Ti₃Ta₂Ir₃O (No. 193) by PBEsol → energy of formation -1.08 eV per atom
In2SeS (P3m1) by r²SCAN+rVV10 → energy of formation -0.52 eV per atom
Ba₃₉TcBi₁₆O₁₆ (No. 42) by r²SCAN+rVV10 → energy of formation -1.86 eV per atom
Cs₂Rb₂Ge₂Ta₂Si₂O₁₅ (No. 5) by r2SCAN → energy of formation -2.55 eV per atom